1. am-Ga<sub>2</sub>O<sub>3</sub>, O atom (neighbours Ga at 1.83 Å (which has 3 O), Ga at 1.88 Å (5 O), Ga at 1.98 Å (5 O); 2.91 Å from the defect) at an O vacancy (charge +1; the missing O was bonded to 3 Ga; nearest metals Ga at 1.9 Å, Ga at 2.2 Å, Ga at 2.6 Å, Ga at 2.7 Å and Ga at 2.9 Å): DFT (r2SCAN) (remark: not checked against measurements; a learned potential made the glass; this form is never the stable one in HSE06) isotropic component of the ¹⁷O hyperfine tensor -39.6 MHz, ¹⁷O hyperfine coupling A<sub>xx</sub> (smallest-magnitude principal value) -26.5 MHz, principal ¹⁷O hyperfine coupling constant of intermediate magnitude -26.9 MHz, largest-magnitude principal value of the ¹⁷O hyperfine tensor -65.4 MHz
2. *SiH<sub>2</sub>Br → *SiHBr + *H on t-MoSi<sub>2</sub>(112) (tetragonal phase, Si-terminated): rev-vdW-DF2 (remark: this method missed its lab check) activation energy (E<sub>a</sub>) relative to the adsorbed reactant state 0.63 eV